[DFT-r2SCAN] Y5AuSe4 (I4/m): bulk modulus B_0 = 75 GPa
[r2SCAN+rVV10] LiAgCl4 (C2/c): hole effective mass along b = 0.95 mₑ, hole mass 7° off the ab-plane normal = 2.8 mₑ, m_h* (7° from a) = 7.3 mₑ